Computed values

1. SrAgScTeO6 (P21, No. 4): DFT (r2SCAN) volume 13 Å³/atom
2. Gd4Ti3O12 (P21/c, No. 14): DFT (r2SCAN) volume 12 Å³/atom
3. Rh2Ga3As4 (P-4m2, No. 115): r2SCAN+rVV10 volume 21 Å³/atom
4. Co2Ge3SbO12 (Cmm2): r2SCAN+U volume 10 Å³/atom
5. W18CS35 (P3m1, No. 156): vdW-DF3-opt2 volume 18 Å³/atom
6. Ir2GeSi (P21): DFT (r2SCAN) volume 14 Å³/atom
7. La3Co4Si2B2Br (I-4m2, No. 119), without spin polarization: DFT (r2SCAN) volume 18 Å³/atom
8. Au4AlS2 (P-3, No. 147): DFT (r2SCAN) volume 18 Å³/atom